Crystal & Space group & Method & Remark & Formation energy [eV per atom] \\
\hline
Al6 Co1 Rh2 Ru3 & Immm, #71 & N12 & doubtful: it includes the strain energy of another functional's geometry & -0.84 \\